gas-phase reaction Rh[MeC(NMe)2](CO)2 + NH2 → Rh(CH3NC(CH2)NCH3)(CO)2 + NH3, Me-amd: N,N'-dimethylacetamidinate by transition-state theory with Eckart tunneling on r²SCAN-D4//ωB97X-D3(BJ) (remark: not checked against measurements) → log10 k at 100 °C (high-pressure limit, k in cm³ molecule⁻¹ s⁻¹) -14.1, log10 k at 200 °C (high-pressure limit, k in cm³ molecule⁻¹ s⁻¹) -14.0, log10 k at 300 °C (high-pressure limit, k in cm³ molecule⁻¹ s⁻¹) -13.8, log10 k at 400 °C (high-pressure limit, k in cm³ molecule⁻¹ s⁻¹) -13.7
Sn_6 cluster on a 1T-SnS2 monolayer, not reacted with the substrate by HSE06+D3(BJ)//r²SCAN+rVV10 (remark: the same calculation in r2SCAN+rVV10 missed its lab check) → heaped or upright form energy, taken relative to the flat-lying form 0.54 eV
tetragonal lead titanate (space group P4mm), Li_i by DD-RSH-CAM (remark: a lower state may be missing; this method missed its lab check) → maximum stable charge state, q_max 1 e, lowest stable charge state 0.00 e
bare Ni(111), ordered monolayer of the phosphonic acid C10H6F17O3P (R-PO(OH)2 → RPO3H* + ½ H2, R = 1H,1H,2H,2H-perfluorodecyl), 3.21 molecules per nm², 1 per cell by rev-vdW-DF2 (remark: not checked against measurements; uncertain by about 0.2 μB) → adsorption-induced change in the spin magnetic moment of the ferromagnetic slab 0.2 μB per molecule
polar Pca2₁ Hf0.5Zr0.5O2 with cation-site fractions of 12.5% La and 6.25% Mo, no applied stress, one SQS realization with cell contents Hf13Zr13La4Mo2O64 by HSE (remark: not checked against measurements; the polar phase is strongly distorted; uncertain, as one strain is very soft) → K_VRH 77 GPa, shear modulus (Voigt–Reuss–Hill average) 47 GPa
low-density non-crystalline InGaZnO4 (mass density 5.53 g/cm³), O atom (neighbours Ga at 1.91 Å (which has 5 O), Zn at 1.97 Å (4 O), Zn at 2.13 Å (4 O), In at 2.15 Å (5 O)), pristine, quenched model 5, 1 eV broadening, energies calibrated against the measured ZnO peak by r²SCAN with half a core hole (remark: such values missed their lab check; a learned potential made the glass) → O K-edge absorption threshold (taken at a cross-section of 0.25 Mb) 532.16 eV, O K-edge absorption centroid position in the 528–548 eV window 538.71 eV, O K-edge NEXAFS peak position (1st of 2) 535.3 eV, energy of the 2nd of 2 maxima in the oxygen K-edge X-ray absorption spectrum 536.9 eV
surface of dried amorphous SiO2, with exposed Si atoms under strain and 1.4 free OH per square nanometre, C atom (bonded to H, 2 C and Hf; one of 10 alike) of intact adsorbed HfCp2Cl2, adsorption density 0.69 nm⁻² by PBEsol ΔSCF on r²SCAN+rVV10 geometries (remark: its lab check passed, but had no case like this; one small patch, and a learned potential made the glass; the surface is metastable, as it has a lower form) → EB(C 1s) (adsorbate-free surface E_vac = 0, calibrated to one experimental line) 291.14 eV
fluorinated monoclinic HfO2(-111) surface (18.3 F/nm²), C atom (bonded to 3 H and C; 1.4 Å above the adsorbate-free surface's top heavy atom) of intact adsorbed ZnEt2, adsorption density 0.76 nm⁻² by r²SCAN ΔSCF on r²SCAN+rVV10 geometries (remark: its lab check passed, but had no case like this; the surface is metastable, as it has a lower form; a bond of the surface opens) → EB(C 1s) (adsorbate-free surface E_vac = 0, calibrated to one experimental line) 290.28 eV
a (110) superlattice of perovskite SrZrO3 and BaZrO3, 1 and 1 cation planes in turn, stress-free, space group P42/nmc, pseudocubic axes a ≤ b by r²SCAN+rVV10 (remark: not checked against measurements; functionals disagree on whether it's polar) → point-charge polarization with formal ionic charges 0.0 μC/cm²
monoclinic zirconia (space group P21/c), Ca_Zr–Nb_Zr, charge -1, atom: Nb with 7 O at 1.85 to 2.27 Å, part of the defect by PBEsol ΔSCF on r²SCAN geometries (remark: such values missed their lab check, which had only other elements) → Nb 3d XPS chemical shift vs. Nb on the Zr site (q = +1) -0.48 eV
amorphous In-Zn-O with In:Zn = 1:3, O atom (bonded to 2 In and 2 Zn; 2.50 Å from the defect) at an O vacancy holding two H (charge +2; as one H on metal and a hydroxyl; the missing O was bonded to 3 In and 1 Zn; nearest metals Zn at 1.7 Å, In at 2.0 Å, In at 2.6 Å, In at 3.0 Å and In at 3.6 Å) by r²SCAN (remark: not checked against measurements; a learned potential made the glass; without the cell's charged background, about 0.2 eV higher per unit of positive charge; with the core hole its sign may differ) → initial-state chemical shift of the O 1s binding energy from its mean in the defect-free film 0.41 eV, change in the atom's initial-state O 1s binding energy on introducing the defect 0.10 eV
GaN (space group P63mc), ordered alloy with Sc on 1 of 8 Ga sites, wurtzite structure, neutral Ga7ScN8 cell of symmetry P3m1 by GGA-PBEsol → average lattice constant a (per host unit cell) 3.225 Å, average lattice constant ⟨c⟩ in terms of the host cell 5.212 Å
reaction SiN(CH3)2* → N(CH3)2* + Si* on Sc/Si-terminated ScSi(010) (axes c < a < b) by rev-vdW-DF2 (remark: not checked against measurements) → reaction energy at infinite separation of the adsorbed species -0.44 eV
In2O3 (cubic, Ia-3) with a substitutional Re content of 9.5×10²⁰/cm³ (3.12% of In lattice sites), dopants neutral and periodically repeated, 6-fold coordinated by O, cell held at the undoped r2SCAN lattice, Wyckoff site symmetry -3 by r²SCAN (remark: not checked against measurements) → calculated lattice-strain component of ΔEg upon doping -0.008 eV
O vacancy near the interface of SiO2 on the polar faces of GaN, 1.2 Å into amorphous SiO2 from interface 1 (Ga face, (0001), of GaN) by HSE (remark: one site in one model; this method missed its lab check) → energy of the +2/0 transition level relative to the valence-band edge of GaN 2.33 eV
Li-doped ZnO in the planar-constrained layered hexagonal phase (8.33% cation substitution, compensating vacancies at 4.17% of O sites), no applied stress, one SQS realization with cell contents Zn44Li4O46 by r²SCAN+rVV10 (remark: not checked against measurements) → a lattice parameter 3.423 Å, c lattice parameter 4.380 Å
complex of added bromine and a trivalent silicon center (back-bonded to three C) near the interface in SiO2-covered polar-face 4H-SiC, 0.8 Å deep in 4H-SiC, interface 1, Si-face (0001) 4H-SiC/SiO2 by HSE (remark: one site in one model; shallow levels aren't counted; a lower structure may be missing; its depth differs with its charge) → energetically favored charge state across the whole 4H-SiC bandgap 0.00 e
aqueous Si-O scission with HF2⁻ as the etching species (Si(OSiH3)F2-OSiH3 cluster for SiO2), cluster-continuum, 1 added explicit waters, etchant at 1 M, addition–elimination via an adduct by DLPNO-CCSD(T)/CBS//B3LYP-D4 plus ωB97M-V/SMD solvation (remark: this method missed its lab check; with so few waters the separated reactants lie too high, so the etchant seems too reactive) → Gibbs free energy of the product complex relative to the separated reactants at 25 °C -11.5 kJ/mol
uncovered (111) face of iridium, Mo atom (in Cl3Mo; bonded to 3 Cl, and to 3 Ir of the surface) of the adsorbed product of the step MoCl4* → MoCl3* + Cl* (earlier: MoCl5 dissociates at its bond to Cl), adsorption density 0.98 nm⁻² by r²SCAN+rVV10 (remark: the product may have lower forms) → minimum bond distance r_min(Mo–Cl) 2.34 Å, maximum Mo–Cl bond length 2.43 Å, smallest r(Mo–Ir) to a substrate atom 2.38 Å, maximum Mo–Ir bond distance to the substrate 3.02 Å, Δz above the uppermost heavy atom of the adsorbate-free surface 2.1 Å
wurtzite aluminum nitride, Ga_Al–Zn_Al, charge -1, atom: N with 2 Al at 1.84 Å, 1 Ga at 1.91 Å and 1 Zn at 2.01 Å, 1.9 Å from the defect by PBEsol ΔSCF on r²SCAN geometries (remark: such values missed their lab check) → N 1s BE shift vs. pristine crystal -0.86 eV
the aqueous cleavage of the Si-O bond of Si(OH)3-OSi(OH)3 (a cluster model of SiO2) by H3PO4, 1 further explicit water, etchant at 1 mol/L, associative path by ωB97M-V/SMD//B3LYP-D4 (remark: this method missed its lab check) → ΔE_elec of the reactant complex vs. separated reactants -77.4 kJ/mol, electronic energy of the first transition structure (Si–O formation accompanied by H transfer) measured from the reactants at infinite separation -7.6 kJ/mol, electronic energy change from the separated reactants to the first intermediate (adduct) -44.5 kJ/mol, ΔE(TS2, 2 H transfers) relative to separated reactants 4.5 kJ/mol, Eel(INT2, adduct) − Eel(separated reactants) -10.2 kJ/mol, relative electronic energy of TS3 (Si-O scission, separated reactants set to zero) -2.6 kJ/mol
(001) surface of CuCl2, reaction Cu(NH2)2* → Cu vacancy + Cu(NH2)2(g) at a top Cu atom (originally bonded to 4 Cl), 1.67 nm² surface cell by r²SCAN+rVV10 (remark: not checked against measurements; a lower magnetic state may exist; another spin state is close in energy; its electronic state is in doubt) → etch product desorption energy 3.72 eV
the reaction Al(CH3)Cl* → AlCl* + CH3* on Al/Cu-terminated θ-CuAl2(101) by r²SCAN+rVV10//rev-vdW-DF2 (remark: the same calculation in rev-vdW-DF2 missed its lab check) → ETS − EIS, with the adsorbed reactant as initial state 0.59 eV
the gas-phase oxidative addition Ir(Me-amd)(CO)2 + SiH2Cl2 → Ir(Me-amd)(SiH2Cl)Cl(CO)2, Me-amd: N,N'-dimethylacetamidinate by ωB97X-D3(BJ) → ΔS‡(298 K, 1 bar) relative to separated reactants on the singlet surface -192.7 J/(mol K), ΔZPE‡ (singlet, relative to separated reactants) 3.3 kJ/mol
InAlP2 (indium aluminum phosphide) (space group P-4m2), Ir_Al by r²SCAN → iridium Bader net charge at a total defect charge of +2 -0.15 e, iridium Bader net charge at a total defect charge of +1 -0.12 e
InN (hexagonal, P63mc) with 6.25% S occupancy on the N site (2.0×10²¹ cm⁻³), periodically repeated neutral dopants, lattice constants fixed at the undoped r2SCAN values, no SOC by r²SCAN (remark: the same calculation in HSE06 missed its lab check) → εF − εv 2.124 eV, optical band gap widening 2.323 eV, electron effective mass from the plasma frequency 0.578 m_e, unscreened plasma frequency 2.19 eV
amorphous SiO_x (x = 1.75) in a supercell of composition Si40O70, reaction Si-Si + HCl → Si-Cl + H-Si of one molecule with one Si-Si bond, for one 2.38 Å bond taken as typical, between an attacked Si with 3 O and 1 Si nearest neighbours and a leaving Si with 3 O and 1 Si at 107°, 108° and 118° to the bond by r²SCAN on r²SCAN+rVV10 geometries (remark: barely checked against measurements; the glass is a bond-switching model; other bonds change too; probably about 0.2 eV too low, to judge by coupled cluster on molecules) → E(TS) − E(free molecule) − E(empty glass) 1.75 eV, ΔE‡ relative to the molecule's lowest minimum beside the bond 1.56 eV
diamond cubic silicon, Bi_Si–S_Si, total magnetization (μB): 0 for q = +1, 1 for q = 0 by HISS (remark: it has rearranged away from the named sites) → mass-weighted atomic displacement between the relaxed +1 and 0 charge states 0.53 amu^½ Å, max. atomic displacement, +1/0 0.05 Å
the aqueous cleavage of the Si-B bond of SiH2(OH)-BH3⁻ (a cluster model of boron-doped silicon) by water (helped by NH3), 3 further explicit waters, etchant at 1 mol/L, direct path with no adduct by ωB97M-V/C-PCM//B3LYP-D4 (remark: this method missed its lab check) → Gibbs energy of activation at 25 °C taken as the largest increase from the reactants or any preceding minimum 146.9 kJ/mol, decadic logarithm of the Eyring–Polanyi rate per bond in s⁻¹ at 25 °C with etchant at 1 mol dm⁻³ -12.9
W interstitial in a-Ga2O3, charge state +5, averaged over cells by PBEsol on r²SCAN geometries (remark: not checked against measurements; a learned potential made the glass; charge or spin leaves the guest in some cells; a saddle is unconfirmed; a lower path may be missing; an electronic state is unsure) → energy barrier to migrate 10 Å from the most stable site 6.66 eV
tantalum nitride (TaN) (space group P-6m2), Cr_Ta by RPBE on r²SCAN geometries (remark: not checked against measurements) → Cr impurity formation energy, referenced to bulk Cr and bulk Ta 1.86 eV
cubic lanthanum oxide (space group Ia-3), Pt_La, 24d Wyckoff site with 6 oxygen neighbors, average site–O distance 2.45 Å by HSE (remark: spin-orbit coupling matters here, and is left out; less sure for a partly filled d or f shell; r2SCAN misplaces the host's 4f levels; a charge may not be stable; the host's gap may be too narrow) → (+/0) thermodynamic transition level above the valence band edge 1.69 eV, (+/0) thermodynamic transition level below the conduction band edge 3.25 eV, (0/−) thermodynamic transition level above the valence band edge 1.89 eV, (0/−) thermodynamic transition level below the conduction band edge 3.05 eV